DFT results

InGaZnO$_{4}$ (amorphous, quench rate = 270 K/ps), 12 non-hydroxyl O atoms (those within 4 Å of the defect) at interstitial H (charge +1; as a hydroxyl; nearest metals Zn at 2.3 Å, In at 2.5 Å, Zn at 2.8 Å, In at 2.9 Å and Zn at 3.1 Å) by DFT (r2SCAN) (remark: not checked against measurements; a learned potential made the glass; without the cell's charged background, about 0.2 eV higher per unit of positive charge) -> mean initial-state O 1s core-level shift (CLS) in binding energy vs. the same atoms without the defect 0.16 eV